Simulation summary

With PBE, we obtain for TaNb2WCo8 (space group R3m) (spins ferromagnetic) a formation energy of -0.13 eV/atom.

With HSE06@PBE, we obtain for Be10ZnCdO12 (space group P1) (+2% biaxial strain in the (010) plane) a calculated smallest direct gap of 4.813 eV.

With PBEsol, we obtain for orthorhombic FeS<sub>2</sub> a calculated smallest direct gap of 1.232 eV.

Calculations on BiOF (space group #166) with HSE06@PBE yield a calculated smallest direct gap of 4.411 eV. In experiments on BiOF (P4/nmm), the band gap is 3.64 eV.

With PW91, we obtain for ordered Nb<sub>0.25</sub>Ta<sub>0.75</sub>P (space group #6) a density of states within about 0.2 eV of the Fermi level of 0.397 states/eV per atom.

With PBE+D3(BJ), we obtain for demicheleite-(Br) (BiSBr) (under uniaxial strain of -1.2% in the [001] direction) a hole mass (harmonic mean over directions) of 0.869 m_e, an energy relative to the unstrained cell of 0.320 meV/atom and a uniaxial stress, positive in tension of -0.270 GPa.

With PET-OMat-S (machine-learned potential), we obtain for AsGa<sub>2</sub>AlN<sub>4</sub> (space group #111) a formation energy of -0.24 eV/atom.

Calculations on GeSi15 (space group Amm2) (+1% biaxial strain in the (010) plane) with r2SCAN (remark: doubtful) yield an electron effective mass of 0.27 m_e.